First-principles data

With r2SCAN+rVV10, we obtain for a-SiAlON (29.8 at.% Si, 11 at.% Al, 24.8 at.% O and 34.3 at.% N) (remark: a learned potential made the glass) a high-frequency dielectric constant ε∞ of 3.41 and an ε(0) of 7.55.
With r2SCAN+rVV10, we obtain for a-Te-Sb-Ge (37 at.% Sb and 10 at.% Ge, balance Te) (remark: a learned potential made the glass) a ρ of 5.812 g/cm³, a modulus of elasticity of 23.319 GPa, an average atomic coordination of 2.757, a mean nearest-neighbour bond distance of 2.855 angstrom and a formation energy relative to the pure elements of 0.025 eV atom⁻¹.